Calculated properties

compound	space group	case	method	remark	result
O1 Se1 Sr1 Zn1	P63mc, no. 186	-	r2SCAN meta-GGA	-	maximum thickness-shear electromechanical coupling coefficient k² 5.1 %; maximum e31,f 0.48 C/m2; highest piezoelectric harvester figure of merit 2.7 GPa
Mn1 N3 Sr2	P-1, no. 2	-	r2SCAN meta-GGA	-	Sr root mean square displacement (1D RMSD) at 0 K 0.041 Å; Mn root mean square displacement (1D RMSD) at 0 K 0.037 Å; N root mean square displacement (1D RMSD) at 0 K 0.060 Å
B1 Ba1 La1 S4	P21/m, no. 11	-	r2SCAN meta-GGA	-	RMS atomic displacement (B, a axis, 298 K) 0.098 Å; rms displacement u_rms of B along [010] at T = 298 K 0.098 Å; r.m.s. amplitude of thermal vibration of B along the c-axis at T = 298 K 0.098 Å; RMS atomic displacement (S, a axis, 298 K) 0.107 Å; rms displacement u_rms of S along [010] at T = 298 K 0.116 Å; r.m.s. amplitude of thermal vibration of S along the c-axis at T = 298 K 0.098 Å
Cd1 Mg1 S2	R3m, no. 160	free holes	r2SCAN with spin–orbit coupling	-	S (300 K, doping 1e+18 cm⁻³) 598 μV/K; S (300 K, doping 1e+19 cm⁻³) 401 μV/K; S (300 K, doping 1e+20 cm⁻³) 216 μV/K; S (300 K, doping 1e+21 cm⁻³) 66 μV/K
Cd2GeSiP4	I-4	-	r2SCAN meta-GGA	without LO-TO splitting	highest phonon wavenumber at q = 0 (without LO–TO splitting) 463 cm-1
MgCd3Te4	Amm2	-	r2SCAN meta-GGA	-	(∂Eg/∂T)_V at room temperature -0.39 meV/K; electron-phonon zero-point renormalization of the band gap (fixed lattice) -45 meV; vibrational correction to the static bandgap at room temperature without lattice expansion -141 meV
orthorhombic Ga2Se3	-	absolute temperature 300 K	r2SCAN+rVV10	-	median group speed of heat-carrying modes in the direction of best heat conduction 1.6 km s⁻¹; median lifetime of the phonons responsible for heat conduction along the easiest heat-flow direction 18 ps
As1 Co1 S1	Pmn21, no. 31	-	HSE06 with spin–orbit coupling	-	intrinsic Seebeck coefficient at 600 K with DOS scattering 488 μV/K; intrinsic Seebeck coefficient at 900 K with DOS scattering 392 μV/K